Computed values

compound & case & theory & remark & result \\
\hline
2H-WSe$_{2}$ & O$_\text{Se}$–Ta$_\text{W}$ pair, 2H polytype, at the measured lattice, charge -1, atom: Ta with 1 O at 2.08 Å and 5 Se at 2.56 to 2.57 Å, part of the defect & PBEsol ΔSCF on r2SCAN geometries & such values missed their lab check, which had only other elements; the frozen core may make Ta's shifts 10 to 20% too large & ΔE$_{B}$(Ta 4f) relative to Ta_W (q = -1) 0.26 eV \\
TaN(001)/a-Al$_{2}$O$_{3}$/TaN(001) MIM structure with 4.8 added oxygen atoms per nm² & Ta atom (bonded to 5 N at 2.22 to 2.28 Å; 1.8 Å from the defect's centre; 4.4 Å into the electrode from the electrode's outer plane) at an N vacancy (4.4 Å into the electrode from the electrode's outer plane) in a stack & PBEsol ΔSCF on r2SCAN geometries & atoms' shifts narrowly missed their lab check; one small model of the interface; the stack has a lower, rebuilt form & defect-induced shift in the Ta 4f binding energy of the same atom -0.66 eV; ΔE$_{B}$^initial(Ta 4f) vs. the same atom without the defect -0.71 eV; final-state component of the Ta 4f CLS vs. the same atom in the defect-free cell 0.05 eV \\